Calculated properties

Calculations on *SiCl2 → *SiCl + *Cl on Mo(110) predosed with silicon to 14.3 atoms nm⁻² (cell cross-section 1.12 nm^2) with harmonic transition-state theory on RPBE//rev-vdW-DF2 (remark: the surface itself rearranges; the layer rearranges into a higher form than its reference, and a lower one may exist) yield a log10 kf(200 °C) in s⁻¹ of 8.0, a log10 kf(300 °C) in s⁻¹ of 8.9 and a log10 kf(400 °C) in s⁻¹ of 9.4.
Calculations on the reaction CH2C(CH2)CHO* → CH2C(CH2)CO* + H* on Ru(0001) with harmonic transition-state theory on rev-vdW-DF2 (remark: this method missed its lab check on barriers) yield a log10 kf(200 °C) in s⁻¹ of 10.8, a log10 kf(300 °C) in s⁻¹ of 11.3, a log10 kf(400 °C) in s⁻¹ of 11.6 and a lg(k_rev/s⁻¹) at 300 °C, site-normalised, unit coverages of 8.5.